DFT results

When TiO2 (I41/amd) (anatase structure, in tension along [001], other stresses relaxed) is calculated with r2SCAN meta-GGA (remark: past the first instability in r2SCAN), the shortest interatomic distance d(Ti–O) at the highest stress for pairs that were neighbours before straining is 1.89 Å and the maximum Ti–O bond length at peak stress (bonds as defined in the unstrained crystal) is 2.28 Å.
We ran r²SCAN molecular dynamics on one impact of a neutral 25 eV H atom on clean (0001) surface of ruthenium (normal incidence, impact line 0.77 Å from a top Ru atom and 1.30 Å from another Ru atom 2.0 Å below the top, slab at 0 K, at peak force on the projectile) (remark: one trajectory, not a mean; leaves out the loss to the electrons, which may be larger) and found that its F_projectile is 104.0 eV/Å, its separation between the projectile and its nearest Ru neighbour is 0.83 Å, its instantaneous penetration depth of the projectile from the topmost host atom (negative above it) is 1.25 Å and its kinetic energy carried by the projectile is 6.40 eV.